Computed values

1. PPt6(001) surface (space group P4/mmm), different surface termination: r²SCAN E_surf 1.48 J/m^2
2. As2Cs3Lu(110) surface (space group Ibam): r2SCAN+rVV10 E_surf 0.31 J/m^2
3. Pa3Si(211) surface (space group Pm-3m): GGA-PBE E_surf 1.67 J/m^2
4. H2Mo(11-20) surface (space group P63mc): r2SCAN+rVV10 E_surf 1.73 J/m^2